DFT results

## HfC [Fm3̄m], diffusion of interstitial chlorine, at rest Cl takes a site of C and pushes that atom out, at the highest saddle for diffusion in three dimensions, Cl next to 4 C and 3 Hf
r2SCAN results
vibrational energy ħω of Cl in the fixed host (lower of two modes across the path): 57 meV
vibrational energy ħω of Cl in the fixed host (higher of two modes across the path): 57 meV

## IrSi [Pnma], diffusion of interstitial chlorine, at the highest saddle for diffusion in three dimensions, Cl next to 2 Si and 2 Ir, host Si displaced off the lattice sites
r2SCAN results
vibrational energy ħω of Cl in the fixed host (lower of two modes across the path): 36 meV
vibrational energy ħω of Cl in the fixed host (higher of two modes across the path): 60 meV